Al$_2$Ru$_3$Ta (Cmmm, No. 65) by BEEF-vdW => average DOS within approximately ±0.2 eV of the Fermi level 0.343 states/eV per atom
GeIn$_2$MgN$_4$ (I$\bar{4}$2m, No. 121) by PET-MAD-S 1.6 (machine-learned potential) (remark: without LO-TO splitting) => highest-frequency Γ mode without LO–TO splitting 685 1/cm
MgN$_4$Sc$_2$Si (I$\bar{4}$2m, No. 121) by DFT (r2SCAN) (remark: without LO-TO splitting) => highest-frequency Γ mode without LO–TO splitting 773 1/cm
Al$_2$BGaSb$_4$ (Pm, No. 6) by DFT-PBEsol => Hill-averaged shear modulus G$_H$ 35.57 GPa, Young's modulus (Voigt–Reuss–Hill average) 89.27 GPa, frequency of the highest optical mode at Γ in the computed cell 522.1 1/cm, mixing energy relative to GaAl$_3$Sb$_4$ and GaB$_3$Sb$_4$ in the Pmm2 structure 56.35 meV/atom, ν (Hill average) 0.255, empirically estimated Vickers hardness 5.371 GPa
Ga$_2$In$_3$N$_6$Sc (P3m1, No. 156) by DFT-PBEsol => calculated lowest direct band-gap energy E$_{dir}$ 0.694 eV
Al$_2$Se$_2$Te (I4$_1$md, No. 109), -3% uniaxial strain along [100] by DFT (r2SCAN) => ΔE vs. the undeformed cell 4.995 meV/atom, uniaxial tensile stress (negative in compression) -1.859 GPa
pyrite-type PtBi2 (Pa-3) by N12 => average DOS within approximately ±0.4 eV of the Fermi level 0.438 states/eV per atom
Al$_2$LuSi$_2$ (P$\bar{3}$m1, No. 164), +0.8% biaxial strain in the (0001) plane by DFT (r2SCAN) (remark: without LO-TO splitting) => highest-frequency Γ mode without LO–TO splitting 376 1/cm
Zr2TaN3 (Immm) by MACE-MPA-0 (machine-learned potential) => minimum optical phonon frequency ω$_{min}$ at the Γ point (imaginary modes negative) -39.37 1/cm
ordered RbTa$_{0.5}$Nb$_{0.5}$S$_3$ (Imm2, No. 44) by DFT (r2SCAN) => K$_0$ 25 GPa
InMg$_2$NbO$_6$ (R3, No. 146), on the lattice of Mg2LaNbO6 by hybrid DFT (HSE06) => calculated band gap 4.8 eV
GaLa$_2$Si (Pmc2$_1$, No. 26) by HSEsol+SOC => cell volume per atom 26 A^3/atom
CdI2-type SiS2 (P-3m1), +1% uniaxial strain along [11-20], other dimensions held by ωB97X => calculated band gap 6.8 eV
ordered AlAs$_{0.25}$Sb$_{0.75}$ (I$\bar{4}$2m, No. 121) by DFT-PBEsol (remark: doubtful) => static dielectric constant ε$_0$ 13
ordered Mg$_{1.5}$Zn$_{0.5}$Ag (P4/mmm, No. 123) by DFT (r2SCAN) => electron-phonon resistivity at 300 K 6 μΩ cm
AgLuSSe (R$\bar{3}$m, No. 166), +1.5% biaxial strain in the (11-20) plane by DFT-PBEsol (remark: without LO-TO splitting) => highest-frequency Γ mode without LO–TO splitting 300 1/cm
AuK$_5$Sb$_2$ (R$\bar{3}$m, No. 166) by DFT-PBEsol => Hill-averaged shear modulus G$_H$ 6.37 GPa, Young's modulus (Voigt–Reuss–Hill average) 17.05 GPa, elastic constant C$_{11}$ 32.40 GPa, elastic constant C$_{12}$ 14.79 GPa, elastic constant C$_{13}$ 4.75 GPa
Sn3Ge5 (P-4m2), -0.75% biaxial strain in the (110) plane by DFT-PBEsol => cell volume per atom 27 A^3/atom
ordered Al$_{0.6}$Ga$_{0.4}$P$_{0.2}$As$_{0.8}$ (Imm2, No. 44), at 0.5 GPa by hybrid DFT (HSE06) => calculated lowest direct band-gap energy E$_{dir}$ 2.095 eV
ordered Cd$_{0.5}$Hg$_{0.5}$Se$_{0.25}$S$_{0.5}$Te$_{0.25}$ (Pm, No. 6) by r²SCAN+rVV10 (remark: doubtful: it includes the strain energy of another functional's geometry) => E$_f$ -0.4 eV atom⁻¹
vacancy-ordered double perovskite Br$_6$Cs$_2$Hf by DFT (r2SCAN) => E$_f$ -2.1 eV atom⁻¹; vs expt.: formation enthalpy -1793 kJ/mol (298 K)
SiW$_2$ (I4/mcm, No. 140) by DFT (r2SCAN) => average DOS within approximately ±0.2 eV of the Fermi level 0.562 states/eV per atom
As$_5$B$_2$In$_3$ (I$\bar{4}$m2, No. 119) by DFT (r2SCAN) => cell volume per atom 22 A^3/atom
ordered Mg$_{0.25}$Cd$_{0.75}$Se$_{0.25}$Te$_{0.75}$ (Cm, No. 8) by DFT-PBEsol => E$_f$ -0.5 eV atom⁻¹